We ran HSE06 ΔSCF on r2SCAN geometries on a vacancy of Ga in wurtzite GaN (P63mc) (charge -3, atom: Ga with 4 N at 1.85 to 1.99 Å, 3.1 Å from the defect) (remark: such values missed their lab check, which had only other elements) and found that its Ga 2p core-electron binding energy shift (ΔCEBE) relative to the pristine lattice is -1.45 eV.

When interstitial Ga in InGaZnO4 (P2/m) (Ga and Zn ordered in rows, charge +3, atom: Ga with 5 O at 1.86 to 2.05 Å and 1 Zn at 2.61 Å, part of the defect) is calculated with HSE06 ΔSCF on r2SCAN geometries (remark: such values missed their lab check, which had only other elements; metastable, as the same atoms form a lower defect), the Ga 2p core-electron binding energy shift (ΔCEBE) relative to the pristine lattice is 1.38 eV.

When Al_Ga in β-gallium oxide (charge 0, on the Ga site with 6 O at 1.94 to 2.07 Å, atom: Ga with 6 O at 1.93 to 2.09 Å, 3.0 Å from the defect) is calculated with HSE06 ΔSCF on r2SCAN geometries (remark: such values missed their lab check, which had only other elements), the Ga 2p XPS chemical shift vs. the equivalent site in the defect-free crystal is 0.03 eV and the Ga 2p core-level binding energy shift relative to the average over Ga sites in the perfect crystal is -0.01 eV.